Calculated properties

Ba2PtAg3Sn4 in P-4m2 was studied in r²SCAN, where its plasma frequency equals 4.62 eV, its rms Fermi velocity equals 6.91 ×10⁵ m/s, its resistivity times mean free path equals 16.9 ×10⁻¹⁶ Ω m², its lowest plasma frequency equals 2.27 eV, its highest plasma frequency equals 5.42 eV and its resistivity times mean free path along best axis equals 12.5 ×10⁻¹⁶ Ω m². CuPt3B in C2/m, #12 was studied in r²SCAN, where its plasma frequency equals 5.39 eV, its rms Fermi velocity equals 6.82 ×10⁵ m/s, its resistivity times mean free path equals 12.4 ×10⁻¹⁶ Ω m², its lowest plasma frequency equals 4.99 eV, its highest plasma frequency equals 5.89 eV and its resistivity times mean free path along best axis equals 10.5 ×10⁻¹⁶ Ω m². Within r²SCAN, Y7Zn in P4/mmm is found to have a plasma frequency of 2.15 eV, a rms Fermi velocity of 2.41 ×10⁵ m/s, a resistivity times mean free path of 27.9 ×10⁻¹⁶ Ω m², a lowest plasma frequency of 1.15 eV, a highest plasma frequency of 2.50 eV and a resistivity times mean free path along best axis of 21.2 ×10⁻¹⁶ Ω m². MnNi6Pt12 in R-3 was studied in r²SCAN, where its plasma frequency equals 3.34 eV, its rms Fermi velocity equals 2.52 ×10⁵ m/s, its resistivity times mean free path equals 14.7 ×10⁻¹⁶ Ω m², its lowest plasma frequency equals 3.17 eV, its highest plasma frequency equals 3.65 eV and its resistivity times mean free path along best axis equals 13.2 ×10⁻¹⁶ Ω m². Within r²SCAN, Ba2Au2Ge in C2/m is found to have a plasma frequency of 2.08 eV, a rms Fermi velocity of 3.82 ×10⁵ m/s, a resistivity times mean free path of 46.4 ×10⁻¹⁶ Ω m², a lowest plasma frequency of 1.04 eV, a highest plasma frequency of 2.87 eV and a resistivity times mean free path along best axis of 25.2 ×10⁻¹⁶ Ω m². In13Au9Ba4 in P-6m2, #187 was studied in r²SCAN, where its plasma frequency equals 3.57 eV, its rms Fermi velocity equals 5.57 ×10⁵ m/s, its resistivity times mean free path equals 22.5 ×10⁻¹⁶ Ω m², its lowest plasma frequency equals 2.76 eV, its highest plasma frequency equals 4.79 eV and its resistivity times mean free path along best axis equals 12.5 ×10⁻¹⁶ Ω m². AlPd3Ti2 in Cmmm, #65 was studied in r²SCAN, where its plasma frequency equals 2.92 eV, its rms Fermi velocity equals 2.69 ×10⁵ m/s, its resistivity times mean free path equals 16.6 ×10⁻¹⁶ Ω m², its lowest plasma frequency equals 2.30 eV, its highest plasma frequency equals 3.27 eV and its resistivity times mean free path along best axis equals 13.1 ×10⁻¹⁶ Ω m². Within r²SCAN, Ru3Dy2Ge5 in Ibam, #72 is found to have a plasma frequency of 1.46 eV, a rms Fermi velocity of 3.43 ×10⁵ m/s, a resistivity times mean free path of 85.7 ×10⁻¹⁶ Ω m², a lowest plasma frequency of 0.80 eV, a highest plasma frequency of 1.94 eV and a resistivity times mean free path along best axis of 52.9 ×10⁻¹⁶ Ω m².